Computed values

- substrate-free Hf0.5Zr0.5O2 film 6 cation layers thick, cut parallel to the (001) plane of the monoclinic P21/c crystal, Hf and Zr in alternate planes, 2×1 cell, bare, doped with 1 N for O and 1 F for O per 53 Å² cell, dopants in the outermost cation layer at the face with the lower vacuum level before doping: r²SCAN+rVV10 (remark: not checked against measurements) solution energy of N taking up HF and NH3 and giving off H2O 0.988 eV per N, ΔE_vac(doped) − ΔE_vac(undoped), both taken as the originally higher-E_vac face minus the originally lower one 0.13 eV
- Pca2_1 ZrO2 (001) slab in vacuum (6 cation layers), polar axis c, 1×2 cell, with 2 × (OH⁻ added on the positive face and H⁺ added on the negative face), doped with 1 N for O and 1 F for O per 53 Å² cell, dopants in the outermost cation layer at the polarization's negative face: LDA on r²SCAN+rVV10 geometries (remark: not checked against measurements) solution energy of N taking up HF and NH3 and giving off H2O 0.133 eV per N